Calculated properties

According to RPBE, a Ge dangling bond backed by two Si and one Ge near the interface of SiO<sub>2</sub> on relaxed Si<sub>0.5</sub>Ge<sub>0.5</sub>(001) (0.9 Å into the Si0.5Ge0.5 from interface 1, total charge 0, reaction: Ge• + H2S → Ge-SH + H) (remark: one path at one site in one model; the released atom ends up bonded, not free; the top is that of the reactants' approach, before the bond breaks; not checked against measurements) has a forward activation energy of 0.61 eV and a reverse activation energy of 0.28 eV.
According to DFT (r2SCAN), Ta impurity at the fcc Cu Σ9[1-10](111)/(-1-15) asymmetric tilt grain boundary (areal solute density 1/1.00 nm⁻²) (remark: only its sign was checked against measurements) has a free-surface minus interface segregation energy per solute atom (Rice-Wang, negative = embrittling), with the most stable site on either fracture surface of 0.26 eV and a solute-induced change in work of separation, with the solute at its most stable site on either fracture surface of 0.04 J/m².
At the r²SCAN+rVV10 level, the band of the O-H stretch of hydrogen-bonded OH bonded to Ti (the higher in wavenumber of 2 such; one mode per cell) on anatase TiO<sub>2</sub>(001) surface carrying 4.7 terminal OH groups per nm² (in-plane cell area of 1.3 nm²) (remark: such values missed their lab check in r2SCAN+rVV10; the real surface's full reconstruction is left out) shows a harm. freq. of 3074 1/cm and a harmonic vibrational frequency upon H-to-D isotopic substitution of 2244 1/cm.
At the rev-vdW-DF2 level, the band of the O-H stretch of hydrogen-bonded OH bonded to Si (one mode per cell) at the reacting site after the step O-SiMe3* + HfCl4 → O-HfCl3* + SiMe3Cl (earlier: SiMe3(NMe2) binds at O-H and loses NMe2 as HNMe2) on low-cristobalite SiO<sub>2</sub>(101) (single-silanol coverage: 4.9 nm⁻²) (in-plane cell area of 1.6 nm²) (remark: the product may have lower forms) shows a mean internuclear distance r of the bonds taking part in the stretch of 0.981 angstrom.
According to DFT (r2SCAN), a Zn atom (with a share of the trapped electrons; neighbours O at 1.97, 2.09 and 2.21 Å; nearest metal Ga at 2.55 Å; 1.3 Å from the defect) at an O vacancy with one H 2.5 Å away (charge -1; as H on metal; the missing O was bonded to 1 Ga and 2 Zn; the metals nearest to the vacant site are Zn at 1.3 Å, Ga at 1.7 Å, Ga at 2.8 Å, Zn at 2.9 Å and Zn at 3.4 Å) in amorphous mixed oxide of indium, gallium and zinc in the atomic proportions 1:3:6 (remark: such values missed their lab check; a learned potential made the glass; metals trap two of the electrons, and in HSE06 such forms are almost never as stable as charge +1) has an electric quadrupole interaction constant C_Q(⁶⁷Zn) of -23.0 MHz and a η<sub>Q</sub> of 0.53.
At the DFT (r2SCAN) level, Cu on Si's site in 3C-SiC [F-43m] (net spin 2 μB at charge -1 and 1 μB at charge -2) (remark: the spin is unsure; such barriers missed their lab check, and real ones can be far lower) shows a classical activation energy for electron capture at charge -1, from the CC diagram of 0.04 eV, a Marcus barrier for electron capture in charge state -1 of 0.04 eV and a Marcus barrier height for hole trapping at the defect with charge -2 of 2.18 eV.
At the r²SCAN+rVV10//rev-vdW-DF2 level, cleavage of H<sub>2</sub>O<sub>2</sub>* to 2 OH* on Mo(110) at 2.3 EtCp nm⁻² precoverage (in-plane cell area 1.75 nm²) (remark: not checked against measurements; an adsorbed state may be short-lived) shows a surface reaction energy ΔE, each adsorbate in its own cell of -5.69 eV.
At the DFT (r2SCAN) level, an added Pd atom in a-TiSi (optimized from starting points in the largest free-volume pockets, avg. over sites) (remark: a learned potential made the glass) shows a Q<sub>B</sub>(Pd), relaxed site of -1.28 e, a volume assigned to palladium at rest by Bader partitioning of the charge density of 18.9 Å3, a magnetic moment of Pd at its equilibrium site of 0 μ_B and an equilibrium distance between Pd and the closest atom of 2.32 angstrom.
According to DD-PBE0 on r²SCAN geometries, an added Mg atom in a-ZrSiO<sub>4</sub> (charge state +2, averaged over cells) (remark: not checked against measurements; a learned potential made the glass) has an effective migration barrier over 10 Å, measured from the lowest site of 1.95 eV.
According to DFT (r2SCAN), tin at the coincidence-lattice interface of iridium (111) with the oxygen-terminated (0001) face of α-quartz SiO<sub>2</sub> (substitution at the most compressed Ir site, coverage one solute per 0.83 nm², 13 and 4 surface cells matched, relative rotation 13.9°, SiO<sub>2</sub> strained -0.4% and -0.4%) (remark: not checked against measurements; an idealized interface, with no sites tried inside the SiO2; the partner has distorted) has a segregation energy relative to a substitutional site in bulk Ir (negative = favorable segregation) of -1.36 eV.
At the optB88-vdW//rev-vdW-DF2 level, atomic H adsorbed on Ru(0001) precovered with 1.9 cod per nm² (1.59 nm² cell, cod: 1,5-cyclooctadiene) (remark: the same calculation in rev-vdW-DF2 missed its lab check on clean surfaces) shows a formation energy w.r.t. H<sub>2</sub> gas of -0.39 eV.
At the rev-vdW-DF2 level, a layer of adsorbed CH<sub>3</sub>O on Al-terminated D0₂₃-ZrAl<sub>3</sub>(110) (in-plane cell area 1.47 nm²) (remark: not checked against measurements; the surface itself rearranges; at best metastable in rev-vdW-DF2; may be far too high, as forms that rebuild the surface were set aside) shows an adsorbate formation energy, averaged over all adsorbates at 12.2/nm², with respect to CH<sub>4</sub>(g), H<sub>2</sub>O(g) and H<sub>2</sub>(g) of 0.03 eV and an adsorbate formation energy, averaged over all adsorbates at 16.3/nm², with respect to CH<sub>4</sub>(g), H<sub>2</sub>O(g) and H<sub>2</sub>(g) of 0.98 eV.
At the r²SCAN + one-dimensional multiphonon theory with HSE06 coupling level, an osmium-on-aluminum substitution in wurtzite AlN [P6<sub>3</sub>mc] (total magnetic moment 1 μB for q = +2 and 0 μB for q = +1) (remark: the carrier changes its orbital on the way; from an extrapolated curve; such values missed their lab check badly, and real capture can be far faster) shows a direct multiphonon hole capture cross-section at 300 K, charge state +1 of 1.4e-21 cm².
According to r²SCAN on HSE06 geometries, the vacancy-carbon pair (Va<sub>B</sub>–C<sub>B</sub>) in BN [F-43m] (charge +1, spin 3/2, about Cs symmetry, nucleus: B with 4 N at 1.53 to 1.58 Å, 1.53 Å from the atom with the most spin, mean of 4 alike) (remark: in a test radical the isotropic part was over 25% off the all-electron value) has a ¹¹B isotropic HFCC of -7.41 MHz and an A<sub>dip</sub>(¹¹B) (A∥ = A<sub>iso</sub> + 2A_dip) of 1.02 MHz.
At the r²SCAN on HSE06 geometries level, the nitrogen-nitrogen pair (N<sub>O</sub>–N<sub>O</sub>) in zircon-type ZrSiO<sub>4</sub> (charge +1, spin 1/2, about C1 symmetry, nucleus: N with 1 N at 1.36 Å, 1 Si at 1.78 Å and 1 Zr at 2.16 Å, part of the defect and with the most spin) (remark: a lower, rearranged state exists) shows a ¹⁴N NQCC of -4.05 MHz and a local spin population from Voronoi analysis of 0.586 electrons.
According to r²SCAN-D4/SMD//B3LYP-D4 with no outer waters, the aqueous conversion of [Sb(C2H3O2)2(OH)(H2O)] (seesaw, singlet, ligand bound by 2 carboxyl O) to [Sb(C2H3O2)2(OH)] (seesaw, singlet, ligand bound by 3 carboxyl O) (balanced by liquid water; ligand, in any protonation state: acetate) (remark: not checked against measurements) has a standard Gibbs energy difference (products − reactants) at 25 °C of -14.9 kJ mol⁻¹.